{"compound": "HF2⁻-induced splitting of GeCl2(OH)-OGeH3 (GeO2 model cluster) at its Ge–O bond under aqueous conditions", "system": "3 further explicit waters, etchant at 1 mol/L, associative path", "method": "ωB97M-V/C-PCM//B3LYP-D4", "remark": "this method missed its lab check", "ΔGPC relative to isolated reactants (T = 25 °C) [kJ/mol]": -15.1}
{"compound": "the aqueous cleavage of the Al-Sb bond of Al(OH)2(H2O)-SbH2 (a cluster model of AlSb) by H3PO4", "system": "3 further explicit waters, etchant at 1 mol/L, a path on which the metal first binds the new group", "method": "ωB97M-V/SMD//B3LYP-D4", "remark": "this method missed its lab check; includes the metal's uptake of water; the metal may hold too few waters", "ΔGPC relative to isolated reactants (T = 25 °C) [kJ/mol]": -108.1}
{"compound": "the aqueous cleavage of the Si-N bond of Si(NH2)2(OH)-NH2 (a cluster model of silicon nitride) by OH⁻", "system": "3 further explicit waters, etchant at 1 mol/L, associative path", "method": "DLPNO-CCSD(T)/CBS//B3LYP-D4 plus ωB97M-V/SMD solvation", "remark": "this method missed its lab check", "ΔGPC relative to isolated reactants (T = 25 °C) [kJ/mol]": -43.9}
{"compound": "Si-N bond scission by aqueous H3PO4 in Si(NH2)(OH)2-NH2 (a model cluster for Si3N4)", "system": "3 further explicit waters, etchant at 1 mol/L, associative path", "method": "ωB97M-V/SMD//B3LYP-D4", "remark": "this method missed its lab check", "ΔGPC relative to isolated reactants (T = 25 °C) [kJ/mol]": -100.9}
{"compound": "aqueous Si–O cleavage of Si(OH)F2-OH by the HF/H3O⁺ pair", "system": "3 further explicit waters, etchant at 1 mol/L, its parts already together, associative path", "method": "DLPNO-CCSD(T)/CBS//B3LYP-D4 plus ωB97M-V/SMD solvation", "remark": "this method missed its lab check", "ΔGPC relative to isolated reactants (T = 25 °C) [kJ/mol]": 22.5}
{"compound": "aqueous cleavage of the Si-Si bond of SiH3-SiH3 (a cluster model of silicon) by OH⁻ with N(CH3)4⁺", "system": "3 further explicit waters, etchant at 1 mol/L, its parts already together, associative path", "method": "PBE0-D3(BJ)/SMD//B3LYP-D4", "remark": "this method missed its lab check", "ΔGPC relative to isolated reactants (T = 25 °C) [kJ/mol]": -59.5}
{"compound": "breaking of the silicon-silicon bond in SiH(SiH3)(OH)-SiH3 (a molecular model of silicon) by the HF2⁻ ion in water", "system": "3 further explicit waters, etchant at 1 mol/L, associative path", "method": "PBE0-D3(BJ)/SMD//B3LYP-D4", "remark": "this method missed its lab check", "ΔGPC relative to isolated reactants (T = 25 °C) [kJ/mol]": -72.8}
{"compound": "NH2OH-induced Ga-O bond rupture in the Ga(OH)2(H2O)-OGa(OH)2(H2O) cluster model of Ga2O3 in aqueous media with the reagent's O as the donor atom", "system": "3 further explicit waters, etchant at 1 mol/L, a path on which the metal first binds the new group", "method": "ωB97M-V/C-PCM//B3LYP-D4", "remark": "this method missed its lab check; includes the metal's uptake of water; the metal may hold too few waters; forms with a further bridge, which can be much lower, were left out", "ΔGPC relative to isolated reactants (T = 25 °C) [kJ/mol]": 1.6}
{"compound": "aqueous-phase scission of the germanium–silicon bond in Ge(OH)3-SiH3 (a molecular model for SiGe) by the F⁻ ion", "system": "3 further explicit waters, etchant at 1 mol/L, associative path", "method": "DLPNO-CCSD(T)/CBS//B3LYP-D4 plus ωB97M-V/SMD solvation", "remark": "this method missed its lab check", "ΔGPC relative to isolated reactants (T = 25 °C) [kJ/mol]": 8.0}
{"compound": "hydrolytic Si–O bond scission by H3O⁺ in aqueous acid for silicon oxynitride modeled as the SiF3-OSi(NH2)3 cluster", "system": "3 further explicit waters, etchant at 1 mol/L, associative path", "method": "ωB97M-V/SMD//B3LYP-D4", "remark": "this method missed its lab check", "ΔGPC relative to isolated reactants (T = 25 °C) [kJ/mol]": -24.5}
{"compound": "Si–O bond scission by HF2⁻(aq) in the As-doped oxide cluster model Si(OH)3-OAs(OH)2", "system": "3 further explicit waters, etchant at 1 mol/L, associative path", "method": "PBE0-D3(BJ)/SMD//B3LYP-D4", "remark": "this method missed its lab check", "ΔGPC relative to isolated reactants (T = 25 °C) [kJ/mol]": -6.6}
{"compound": "aqueous-phase scission of the indium–arsenic bond in In(OH)2(H2O)-AsH2 (a molecular model for InAs) by HCl", "system": "3 further explicit waters, etchant at 1 mol/L, its parts already together, a path on which the metal first binds the new group", "method": "r2SCAN-D4/SMD//B3LYP-D4", "remark": "this method missed its lab check; includes the metal's uptake of water; the metal may hold too few waters", "ΔGPC relative to isolated reactants (T = 25 °C) [kJ/mol]": -12.6}
{"compound": "Ge–O bond cleavage in GeF3-OGe(OH)3 (a cluster model of GeO2) by HF together with H3O⁺ in aqueous solution", "system": "3 further explicit waters, etchant at 1 mol/L, its parts already together, associative path", "method": "PBE0-D3(BJ)/SMD//B3LYP-D4", "remark": "this method missed its lab check", "ΔGPC relative to isolated reactants (T = 25 °C) [kJ/mol]": -27.0}
{"compound": "H2PO4⁻-promoted Si–O bond hydrolysis of the SiO2 cluster model SiF3-OSiH3 in water", "system": "3 further explicit waters, etchant at 1 mol/L, associative path", "method": "PBE0-D3(BJ)/SMD//B3LYP-D4", "remark": "this method missed its lab check", "ΔGPC relative to isolated reactants (T = 25 °C) [kJ/mol]": -0.1}
{"compound": "the aqueous cleavage of the Si-Si bond of SiH2-SiH2 in the ring SiH2(SiH2)5 (a cluster model of amorphous silicon) by OH⁻", "system": "3 further explicit waters, etchant at 1 mol/L, associative path", "method": "ωB97M-V/SMD//B3LYP-D4", "remark": "this method missed its lab check", "ΔGPC relative to isolated reactants (T = 25 °C) [kJ/mol]": -59.2}
{"compound": "Ge–N bond cleavage in Ge(OH)3-NH2 (a cluster model of an oxidized germanium nitride surface) by HF2⁻ in aqueous solution", "system": "3 further explicit waters, etchant at 1 mol/L, associative path", "method": "ωB97M-V/SMD//B3LYP-D4", "remark": "this method missed its lab check", "ΔGPC relative to isolated reactants (T = 25 °C) [kJ/mol]": -19.2}
{"compound": "aqueous cleavage of the In-O bond of In(OH)2(H2O)-OGa(OH)2(H2O) (a cluster model of an oxide of In, Ga, Zn or Sn, such as IGZO or ITO) by H3PO4", "system": "3 further explicit waters, etchant at 1 mol/L, a path on which the metal first binds the new group", "method": "PBE0-D3(BJ)/SMD//B3LYP-D4", "remark": "this method missed its lab check; includes the metal's uptake of water; the metal may hold too few waters; forms with a further bridge, which can be much lower, were left out", "ΔGPC relative to isolated reactants (T = 25 °C) [kJ/mol]": -58.9}
{"compound": "Si–Si bond rupture in aqueous medium with HF as the etching species (silicon represented by the cluster SiH2(OH)–SiF3)", "system": "3 further explicit waters, etchant at 1 mol/L, associative path", "method": "DLPNO-CCSD(T)/CBS//B3LYP-D4 plus ωB97M-V/SMD solvation", "remark": "this method missed its lab check", "ΔGPC relative to isolated reactants (T = 25 °C) [kJ/mol]": -107.8}
{"compound": "aqueous-phase HF attack cleaving the Ge–N linkage of the Ge(OH)3-NHGe(OH)3 cluster representing an oxidized germanium nitride surface", "system": "3 further explicit waters, etchant at 1 mol/L, associative path", "method": "r2SCAN-D4/SMD//B3LYP-D4", "remark": "this method missed its lab check", "ΔGPC relative to isolated reactants (T = 25 °C) [kJ/mol]": -21.0}
{"compound": "aqueous reaction in which water splits the Si-O bond of the Al-silicate cluster Si(OH)3-OAl(OH)2(H2O)", "system": "3 further explicit waters, in pure water, associative path", "method": "ωB97M-V/SMD//B3LYP-D4", "remark": "this method missed its lab check; includes the metal's uptake of water; the metal may hold too few waters; forms with a further bridge, which can be much lower, were left out", "ΔGPC relative to isolated reactants (T = 25 °C) [kJ/mol]": 11.7}
{"compound": "Si-N bond breaking by acid hydrolysis (H3O⁺ in water, Si3N4 cluster model Si(NHSiH3)2(NH2)-NH2)", "system": "3 further explicit waters, etchant at 1 mol/L, associative path", "method": "LC-ωPBE-D3(BJ)/SMD//B3LYP-D4", "remark": "this method missed its lab check", "ΔGPC relative to isolated reactants (T = 25 °C) [kJ/mol]": -93.2}
{"compound": "the aqueous cleavage of the Ge-Ge bond of Ge(OH)3-GeH3 (a cluster model of germanium) by HF2⁻", "system": "3 further explicit waters, etchant at 1 mol/L, associative path", "method": "ωB97M-V/SMD//B3LYP-D4", "remark": "this method missed its lab check", "ΔGPC relative to isolated reactants (T = 25 °C) [kJ/mol]": -13.7}
{"compound": "aqueous-phase scission of the indium–phosphorus bond in InCl2(H2O)-PH2 (a molecular model for InP) by HF", "system": "3 further explicit waters, etchant at 1 mol/L, a path on which the metal first binds the new group", "method": "PBE0-D3(BJ)/SMD//B3LYP-D4", "remark": "this method missed its lab check; includes the metal's uptake of water; the metal may hold too few waters", "ΔGPC relative to isolated reactants (T = 25 °C) [kJ/mol]": 28.3}
{"compound": "HF2⁻-induced splitting of Si(OH)F2-OSi(OH)3 (SiO2 model cluster) at its Si–O bond under aqueous conditions", "system": "3 further explicit waters, etchant at 1 mol/L, associative path", "method": "ωB97M-V/SMD//B3LYP-D4", "remark": "this method missed its lab check", "ΔGPC relative to isolated reactants (T = 25 °C) [kJ/mol]": -27.7}